Simulation summary

The (001) facet of Sc3Ge2 (scandium germanide) (P4/mbm) was studied in DFT (r2SCAN), where its ΔE_ads of undissociated NH3 at the r²SCAN level equals -1.02 eV. Within DFT (r2SCAN), the (111) surface of ZnCr2O4 (Fd-3m) is found to have a ΔE_ads of undissociated NH3 at the r²SCAN level of -1.82 eV. The (10-10) facet of Cs2Mo3As3 (cesium molybdenum arsenide) (P-6m2) was studied in DFT (r2SCAN), where its ΔE_ads of undissociated NH3 at the r²SCAN level equals -0.52 eV. Within DFT (r2SCAN), the (130) facet of Tb4HgS2 (terbium mercury sulfide) (Cmcm) is found to have a ΔE_ads of undissociated NH3 at the r²SCAN level of -1.03 eV. an intermetallic UMn4Al8(110) slab (I4/mmm) was studied in DFT (r2SCAN), where its ΔE_ads of undissociated NH3 at the r²SCAN level equals -0.77 eV. Within DFT (r2SCAN), an intermetallic LaAu3(10-10) slab (P63/mmc) is found to have a ΔE_ads of undissociated NH3 at the r²SCAN level of -0.85 eV. Within DFT (r2SCAN), the (112) surface of Li2LaGe2 (I4/mmm) is found to have a ΔE_ads of undissociated NH3 at the r²SCAN level of -0.78 eV. The (211) facet of CeFeB4 (cerium iron boride) (Pbam) was studied in DFT (r2SCAN), where its ΔE_ads of undissociated NH3 at the r²SCAN level equals -0.85 eV. a fluorite-type CoSi2(111) slab (Fm-3m) was studied in DFT (r2SCAN), where its ΔE_ads of undissociated NH3 at the r²SCAN level equals -0.77 eV. Within DFT (r2SCAN), an intermetallic HfNi2(110) slab (I4/mmm) is found to have a ΔE_ads of undissociated NH3 at the r²SCAN level of -1.25 eV. Within DFT (r2SCAN), a NiSi2P3(010) slab (Imm2) is found to have a ΔE_ads of undissociated NH3 at the r²SCAN level of -1.16 eV. The (110) facet of TiV2N (titanium vanadium nitride) (P4/nmm) was studied in DFT (r2SCAN), where its ΔE_ads of undissociated NH3 at the r²SCAN level equals -1.03 eV.